Relaxed structures from a DFT study of the gas-phase reaction Mo(MeCp)(CO)(NO) + Si(OH)(OSiH3)3 → MoH(OSi(OSiH3)3)(MeCp)(CO)(NO); second reactant: a molecular model of a lone silanol, surface modeled: silica

They can include metastable forms and fragments. Learned potentials proposed many of the starting structures.

A free molecule (7 C, 17 H, 1 Mo, 1 N, 6 O and 4 Si atoms, singlet), relaxed in ωB97X-D3(BJ):
36
pbc="F F F"
Mo -0.917 0.921 -0.283
C -3.153 -1.042 -1.868
H -4.065 -1.651 -1.757
H -3.346 -0.271 -2.628
H -2.35 -1.695 -2.236
C -2.786 -0.424 -0.55
C -3.229 0.833 -0.048
H -3.897 1.518 -0.567
C -2.71 1.008 1.28
H -2.881 1.866 1.929
C -1.943 -0.135 1.583
H -1.349 -0.282 2.485
C -1.962 -1.012 0.46
H -1.452 -1.97 0.386
C -0.061 2.822 -0.344
O 0.37 3.867 -0.404
H -1.673 2.133 -1.183
N -0.242 0.324 -1.802
O 0.037 -0.182 -2.818
O 0.706 0.697 0.948
Si 1.858 -0.376 0.664
O 2.854 0.069 -0.551
Si 3.287 1.5 -1.216
H 4.582 1.326 -1.915
H 3.421 2.547 -0.168
H 2.261 1.947 -2.195
O 2.732 -0.543 2.033
Si 2.41 0.055 3.527
H 1.043 -0.334 3.971
H 3.4 -0.522 4.469
H 2.518 1.536 3.551
O 1.269 -1.841 0.256
Si 1.321 -2.915 -0.977
H -0.06 -3.093 -1.502
H 1.796 -4.224 -0.46
H 2.209 -2.455 -2.07

The reactants' complex (7 C, 17 H, 1 Mo, 1 N, 6 O and 4 Si atoms, singlet), relaxed in ωB97X-D3(BJ):
36
pbc="F F F"
Mo -1.594 0.439 -0.607
C -2.434 -2.741 0.494
H -3.146 -3.572 0.363
H -2.381 -2.502 1.566
H -1.444 -3.088 0.168
C -2.877 -1.547 -0.303
C -3.66 -0.459 0.158
H -4.005 -0.325 1.184
C -3.907 0.434 -0.928
H -4.497 1.349 -0.886
C -3.275 -0.111 -2.083
H -3.281 0.32 -3.084
C -2.625 -1.323 -1.7
H -2.106 -2.012 -2.368
C -1.275 1.362 1.162
O -1.105 1.883 2.16
N -0.767 1.797 -1.399
O -0.19 2.678 -1.923
O 1.855 2.104 0.244
H 1.543 2.619 -0.509
Si 2.531 0.648 -0.071
O 1.812 -0.104 -1.307
Si 0.329 -0.768 -1.589
H 0.384 -2.223 -1.27
H 0.151 -0.679 -3.067
H -0.267 -0.353 0.154
O 2.398 -0.221 1.293
Si 1.834 -0.144 2.828
H 1.82 1.254 3.321
H 2.715 -0.973 3.687
H 0.455 -0.699 2.879
O 4.1 0.797 -0.454
Si 5.424 1.404 0.301
H 5.684 2.788 -0.167
H 5.212 1.419 1.773
H 6.59 0.547 -0.022
